Calculated properties

Compound & Symmetry & Functional & Remark & Energy of formation [eV per atom] & expt. \\
\hline
Ti3W5 & Pmm2 & HSE06 & - & 0.11 & - \\
orthorhombic La$_3$Y$_3$Zn$_3$AlSn$_2$ & Imm2 & MACE-MPA-0 (machine-learned potential) & - & -0.49 & - \\
tetragonal BaAgO$_2$ & P4/mmm & MACE-MPA-0 (machine-learned potential) & - & -1.55 & - \\
trigonal TiMo$_2$Si$_2$C$_5$ & P3m1 & RPA@r2SCAN & - & 0.13 & - \\
Hf2Ti4CN3 & C2 & PBEsol & - & -1.49 & - \\
monoclinic MgCuInS$_3$ & Cm & MACE-MPA-0 (machine-learned potential) & - & -0.79 & - \\
trigonal TiReS$_3$Se & P3m1 & optB88-vdW & - & -0.85 & - \\
monoclinic MgGeO$_3$ & C2/m & AM05 & doubtful: it includes the strain energy of another functional's geometry & -2.14 & MgGeO3 (phase not stated): formation enthalpy = -1208.3 kJ/mol (298 K) \\
monoclinic Hg$_2$Ge$_2$Bi$_3$As & C2 & r2SCAN+rVV10 & - & 0.17 & - \\
CsKNaLuF6 & I-4 & SevenNet-0+D3(BJ) (machine-learned potential) & - & -3.41 & - \\
tetragonal Y$_6$Pb$_3$O$_2$ & I4/mmm & HSE06 & - & -1.57 & - \\
Cd4HgSe5 & I-4 & LDA & doubtful: it includes the strain energy of another functional's geometry & -0.46 & - \\